At the PET-OMat-S (machine-learned potential) level, In₅Mg₃Pt₄ (space group P4̄3m, no. 215) shows a K_0 of 82 GPa.
At the DFT-PBEsol level, GaBiSeO₆ (space group P312, no. 149) shows a K_0 of 152 GPa.
According to SevenNet-0 (machine-learned potential), InLa₃S₆ (space group R3, no. 146) has a K_0 of 59 GPa.
At the PBEsol+D3(BJ) level, I4BrCl (space group P1) shows a K_0 of 15 GPa.
At the DFT-PBEsol level, Cs2MgBrClI2 (space group Immm) shows a K_0 of 16 GPa.
At the DFT-PBEsol level, InAuYLi (space group F4̄3m, no. 216) shows a K_0 of 84 GPa.
At the PET-OMAD-S (machine-learned potential) level, Hf2NbCN2 (space group I4/mmm) shows a K_0 of 264 GPa.
According to PET-OMAD-S (machine-learned potential), Ta₂AlLuO₈ (space group P2/m, no. 10) has a K_0 of 176 GPa.
According to DFT-HSE06, InAl4N5 (space group I-4m2) has a K_0 of 197 GPa.
At the DFT-PBEsol level, Hg₃BeS₄ (space group I4̄2m, no. 121) shows a K_0 of 68 GPa.
According to MACE-MPA-0+D3(BJ) (machine-learned potential), AlPSe₃ (space group C2/m, no. 12) has a K_0 of 19 GPa.
At the DFT-PBEsol level, K2Na2ZrS3Se (space group Cm) shows a K_0 of 16 GPa.